Calculated properties

| Compound | System | Functional | Remark | Infrared intensity (per cell, field normal to the surface) [km/mol] |
|---|---|---|---|---|
| Q³ α-cristobalite SiO2(101) surface (4.9 SiOH nm⁻²) | band of the bend of OH bonded to Si (mixed with the Si-O stretch of OH bonded to Si; one mode per cell) at the reacting site after the step O-MoCl3(OH)* + H2O → O-MoCl2(OH)2* + HCl (earlier: MoCl5 binds at O-H and loses Cl as HCl, then H2O replaces the grafted group's Cl with OH, releasing HCl), 1.6 nm² supercell | r²SCAN+rVV10 | not checked against measurements; the product may have lower forms | 2.5 |